r2SCAN+rVV10 run on tetragonal AgGaTe3Zn (P-4) finished: pressure dependence of the mean index of refraction d⟨n⟩/dP = -14.60 10⁻³ per GPa, stress-optical constant C_max = 46.29 per TPa, largest longitudinal-mode acousto-optic figure of merit = 72.01 10⁻¹⁵ s³/kg, largest Brillouin scattering figure of merit n⁷p²/ρv = 388 10⁻⁹ m² s/kg
DFT (r2SCAN) run on monoclinic FO3TbTi (P21/c) finished: pressure dependence of the mean index of refraction d⟨n⟩/dP = 3.60 10⁻³ per GPa, stress-optical constant C_max = 6.53 per TPa, largest longitudinal-mode acousto-optic figure of merit = 1.98 10⁻¹⁵ s³/kg, largest Brillouin scattering figure of merit n⁷p²/ρv = 243.8 10⁻⁹ m² s/kg
r2SCAN+rVV10 run on orthorhombic NaO6RbTa2 (Amm2) finished: pressure dependence of the mean index of refraction d⟨n⟩/dP = 5.26 10⁻³ per GPa, largest longitudinal-mode acousto-optic figure of merit = 22.00 10⁻¹⁵ s³/kg, largest Brillouin scattering figure of merit n⁷p²/ρv = 1116.3 10⁻⁹ m² s/kg
r2SCAN+rVV10 run on monoclinic O4SnZr (P2/c) finished: pressure dependence of the mean index of refraction d⟨n⟩/dP = -0.82 10⁻³ per GPa, stress-optical constant C_max = 10.97 per TPa, largest longitudinal-mode acousto-optic figure of merit = 2.19 10⁻¹⁵ s³/kg, largest Brillouin scattering figure of merit n⁷p²/ρv = 44.1 10⁻⁹ m² s/kg
r2SCAN+rVV10 run on orthorhombic Ga2GeN4Zn (Pmn21) finished: pressure dependence of the mean index of refraction d⟨n⟩/dP = -4.32 10⁻³ per GPa, stress-optical constant C_max = 4.70 per TPa, largest longitudinal-mode acousto-optic figure of merit = 4.22 10⁻¹⁵ s³/kg, largest Brillouin scattering figure of merit n⁷p²/ρv = 89.5 10⁻⁹ m² s/kg
r2SCAN+rVV10 run on chalcopyrite copper aluminium disulphide finished: pressure dependence of the mean index of refraction d⟨n⟩/dP = 3.11 10⁻³ per GPa, stress-optical constant C_max = 20.5 per TPa, largest longitudinal-mode acousto-optic figure of merit = 2.44 10⁻¹⁵ s³/kg, largest Brillouin scattering figure of merit n⁷p²/ρv = 215.4 10⁻⁹ m² s/kg
r2SCAN+rVV10 run on orthorhombic Al2GaN3 (Cmc21) finished: pressure dependence of the mean index of refraction d⟨n⟩/dP = -2.43 10⁻³ per GPa, stress-optical constant C_max = 2.39 per TPa, largest longitudinal-mode acousto-optic figure of merit = 0.90 10⁻¹⁵ s³/kg, largest Brillouin scattering figure of merit n⁷p²/ρv = 31.1 10⁻⁹ m² s/kg
r2SCAN+rVV10 run on orthorhombic InScTe3 (Pnma) finished: pressure dependence of the mean index of refraction d⟨n⟩/dP = 118.45 10⁻³ per GPa, stress-optical constant C_max = 76.65 per TPa, largest longitudinal-mode acousto-optic figure of merit = 1011.7 10⁻¹⁵ s³/kg, largest Brillouin scattering figure of merit n⁷p²/ρv = 15670.4 10⁻⁹ m² s/kg